## a Ge dangling bond (backed by two Ge and one Si) near the interface of SiO2 on relaxed Si0.25Ge0.75(001), 0.5 Å into the Si0.25Ge0.75 from interface 2, total charge 0, reaction: Ge• + H2O → Ge-OH + H
RPBE results
remark: one path at one site in one model; the released atom ends up bonded, not free; an end point may not be fully relaxed; the path dips below its end; not checked against measurements
final-state energy relative to the isolated neutral dangling bond and gas-phase H2O: 1.77 eV